First-principles data

With rev-vdW-DF2, we obtain for TiWCoPt [Pmmm] an average DOS within approximately ±0.4 eV of the Fermi level of 0.897 states/eV per atom.